Calculated properties

## BaCaF7La (P2_1/c, #14), spin-paired calculation
r²SCAN+U results
formation enthalpy: -4.33 eV per atom

## Co2In4SnZr4 (P2/m, #10)
r²SCAN results
crystallographic density Dx: 7.88 g/cc
decomposition energy (negative if stable): 22 meV atom⁻¹
atomisation energy per atom: 4.51 eV per atom
total density of states (TDOS) at EF: 0.28 per eV per atom